CdHfN2 (R-3m) (+1.6% biaxial strain in the (0001) plane, other dimensions held) was studied in r2SCAN+SOC, where its total energy per atom referenced to zero strain equals 10.20 meV/atom and its average of the two in-plane principal stresses (tension taken as positive) equals 7.794 GPa. In4BiSb2Se (I-42m) was studied in r2SCAN, where its N(E) within ~0.2 eV of EF equals 0.254 states/eV per atom. CaScAu2Pb2 (P-3m1, #164) was studied in mBEEF, where its N(E) within ~0.2 eV of EF equals 0.511 states/eV per atom. L12 Ni3Co was studied in PBEsol, where its average volume per atom equals 10.4 A^3/atom. K3RbF4 (Cmmm, #65) was studied in HSE06, where its calculated band gap equals 7.99 eV. Within PET-OMat-S (machine-learned potential), CaCo2As2 (P-3m1, #164) is found to have an E_f of -0.51 eV per atom. Within PBEsol, palladium monogermanide (P2_13, #198) (remark: without LO-TO splitting) is found to have a maximum zone-center phonon frequency (no LO-TO splitting) of 182 cm^-1. Within LDA, In2SnS (I-42d, #122) (ε_biax = +1.5% in the (001) plane) is found to have an average volume per atom of 29.9 A^3/atom. ScBiSe3 (P21/m) was studied in r2SCAN, where its E_f equals -1.18 eV per atom. Sr2InO3H (I4mm) was studied in HSE06, where its calculated direct gap Eg,dir equals 4.617 eV. Within optB88-vdW, CuCdAlS3 (Cm) (+2% biaxial strain in the (001) plane, other dimensions held) is found to have a calculated direct gap Eg,dir of 0.641 eV. Zr4N2SbS (P-6m2, #187) was studied in LDA, where its N(E) within ~0.2 eV of EF equals 0.386 states/eV per atom. Within r2SCAN, InGa4PAs4 (R3m, #160) is found to have a softest optical mode frequency at q = 0 (negative if unstable) of 40.45 cm^-1. Within SevenNet-l3i5 (machine-learned potential), LiScPtSi (F-43m, #216) is found to have an average volume per atom of 15.1 A^3/atom. CdSnSe2 (P4/mmm, #123) was studied in HSE06, where its average volume per atom equals 25.0 A^3/atom. ZrSnS4 (P2/m, #10) was studied in r2SCAN+D3(BJ) (remark: without LO-TO splitting), where its maximum zone-center phonon frequency (no LO-TO splitting) equals 337 cm^-1.